First-principles data

Calculations on Zn3LaSrNaO6 (P1, No. 1) with DFT (r2SCAN) yield a density of 5.14 g/cm³, an energy above competing phases of 52 meV/atom and a cohesive energy of 4.59 eV/atom.